When a gain peak (mostly the scissor of CH2 bonded to C and Si) in the infrared difference spectrum (after less before, reacting groups only, field normal to the surface, 20 cm-1 line width) of the step O-H* + Si(nPr)Cl3 → O-Si(nPr)Cl2* + HCl on hydroxylated (1̄11) face of monoclinic-phase HfO₂ with singly coordinated OH at 2.3 nm⁻² and bridging OH at 2.3 nm⁻² (1.3 nm² supercell) is calculated with r2SCAN+rVV10 (remark: such values missed their lab check in r2SCAN+rVV10; the product may have lower forms), the harmonic wavenumber is 1432 cm-1.
When a nearest-neighbor Si_Hf–Hᵢ pair in zircon-type hafnium silicate (most stable geometry for each charge state) is calculated with DD-r2SCAN (remark: not checked against measurements), the relaxation volume (charge +2, Fermi level at the valence band top) is -3.9 Å³ and the relaxation volume (charge +2, Fermi level at the conduction band bottom) is 3.9 Å³.